Simulation summary

Task: estimate the r2SCAN meta-GGA result for ScNi4Au in F-43m.
Answer: average phonon frequency of the Sc atoms 205 cm⁻¹, average phonon frequency of the Ni atoms 195 cm⁻¹ and average phonon frequency of the Au atoms 88 cm⁻¹

Q: What does r2SCAN meta-GGA give for BiCd2SbO6 in R3?
A: The average phonon frequency of the Bi atoms is 104 cm⁻¹, the average phonon frequency of the Cd atoms is 125 cm⁻¹, the average phonon frequency of the Sb atoms is 229 cm⁻¹ and the average phonon frequency of the O atoms is 388 cm⁻¹.

Task: estimate the r2SCAN+rVV10 result for Ca5Te4Se in Immm.
Answer: average phonon frequency of the Ca atoms 162 cm⁻¹, average phonon frequency of the Te atoms 96 cm⁻¹ and average phonon frequency of the Se atoms 113 cm⁻¹

Task: estimate the r2SCAN meta-GGA result for AuRhS2 in C2/c.
Answer: average phonon frequency of the Au atoms 76 cm⁻¹, average phonon frequency of the Rh atoms 201 cm⁻¹ and average phonon frequency of the S atoms 320 cm⁻¹

Q: What does r2SCAN+rVV10 give for Pt3GaO8 in R-3m?
A: The ⟨ωph⟩ is 396 cm⁻¹, the Debye temperature from the mean phonon frequency is 760 K, the widest gap in the phonon density of states is 0 cm⁻¹, the zero-point vibrational energy is 73.7 meV per atom and the isochoric specific heat capacity (298 K) is 0.276 J g⁻¹ K⁻¹.

Q: What does r2SCAN meta-GGA give for K2Sn2O3 in I213?
A: The average phonon frequency of the K atoms is 127 cm⁻¹, the average phonon frequency of the Sn atoms is 152 cm⁻¹ and the average phonon frequency of the O atoms is 326 cm⁻¹.

Q: What does r2SCAN meta-GGA give for BaUO2(PO4)F in P2_1/c?
A: The average phonon frequency of the Ba atoms is 87 cm⁻¹, the average phonon frequency of the U atoms is 148 cm⁻¹, the average phonon frequency of the P atoms is 635 cm⁻¹, the average phonon frequency of the O atoms is 462 cm⁻¹ and the average phonon frequency of the F atoms is 255 cm⁻¹.

Task: estimate the r2SCAN+rVV10 result for BaGeP2 in I-42d.
Answer: average phonon frequency of the Ba atoms 80 cm⁻¹, average phonon frequency of the Ge atoms 183 cm⁻¹ and average phonon frequency of the P atoms 247 cm⁻¹

Q: What does r2SCAN+rVV10 give for C6H4KN3O3S in P212121?
A: The average phonon frequency of the K atoms is 118 cm⁻¹, the average phonon frequency of the C atoms is 855 cm⁻¹, the average phonon frequency of the O atoms is 484 cm⁻¹, the average phonon frequency of the N atoms is 674 cm⁻¹, the average phonon frequency of the H atoms is 1661 cm⁻¹ and the average phonon frequency of the S atoms is 654 cm⁻¹.

Task: estimate the r2SCAN+rVV10 result for In2(C2O4)(SeO3)2·4H2O in P-1.
Answer: average phonon frequency of the In atoms 160 cm⁻¹, average phonon frequency of the H atoms 1654 cm⁻¹, average phonon frequency of the C atoms 973 cm⁻¹, average phonon frequency of the Se atoms 262 cm⁻¹ and average phonon frequency of the O atoms 447 cm⁻¹

Task: estimate the r2SCAN+U result for delafossite PdCrO2.
Answer: ⟨ωph⟩ 384 cm⁻¹, Debye temperature from the mean phonon frequency 736 K, widest gap in the phonon density of states 28 cm⁻¹, zero-point vibrational energy 71.4 meV per atom and isochoric specific heat capacity (298 K) 0.385 J g⁻¹ K⁻¹

Task: estimate the r2SCAN meta-GGA result for BaCa2MgSi2O8 in P-3.
Answer: average phonon frequency of the Ba atoms 103 cm⁻¹, average phonon frequency of the Ca atoms 211 cm⁻¹, average phonon frequency of the Mg atoms 338 cm⁻¹, average phonon frequency of the Si atoms 595 cm⁻¹ and average phonon frequency of the O atoms 457 cm⁻¹

Task: estimate the r2SCAN meta-GGA result for Pd5TlAs in P4/mmm.
Answer: average phonon frequency of the Pd atoms 127 cm⁻¹, average phonon frequency of the Tl atoms 91 cm⁻¹ and average phonon frequency of the As atoms 188 cm⁻¹

Q: What does r2SCAN meta-GGA give for MgAs2O4 in P4_2/mbc?
A: The average phonon frequency of the Mg atoms is 348 cm⁻¹, the average phonon frequency of the As atoms is 231 cm⁻¹ and the average phonon frequency of the O atoms is 441 cm⁻¹.

Q: What does r2SCAN meta-GGA give for NdCrOS2 in C2/m?
A: The average phonon frequency of the Nd atoms is 131 cm⁻¹, the average phonon frequency of the Cr atoms is 238 cm⁻¹, the average phonon frequency of the O atoms is 431 cm⁻¹ and the average phonon frequency of the S atoms is 255 cm⁻¹.

Q: What does r2SCAN meta-GGA give for AgGaGeO4 in I-4?
A: The average phonon frequency of the Ag atoms is 78 cm⁻¹, the average phonon frequency of the Ga atoms is 249 cm⁻¹, the average phonon frequency of the Ge atoms is 293 cm⁻¹ and the average phonon frequency of the O atoms is 466 cm⁻¹.